DFT results

Task: estimate the DD-PBE0 on HSE06 geometries result for Va_N in α-GaN (charge +2, spin 1/2, about C3v symmetry, nucleus: Ga with 3 N at 1.88 Å, 3.58 Å from the atom with the most spin) (remark: this charge is never the stable one; rough, as it's sensitive to the k-mesh; the isotropic part lacks core polarization).
Answer: isotropic ⁶⁹Ga hyperfine coupling a -10.6 MHz and axial ⁶⁹Ga hyperfine coupling b (A∥ = a + 2b) 18.2 MHz